Computed values

We ran Stillinger-Weber (force field) on ordered CdSe0.25S0.75 (space group Cm, #8) and found that its enthalpy of mixing ΔH_mix from the P63mc end members CdSe and CdS is 4.650 meV atom⁻¹.